First-principles data

Calculations on an Al atom inserted into amorphous ZrO2 (defect charge +3, E_F at mid-gap, mean over cells (lowest-energy site in each)) with HSE06 on r2SCAN geometries (remark: not checked against measurements; a learned potential made the glass) yield an E_sol (ref. free Al atom) of -8.34 eV.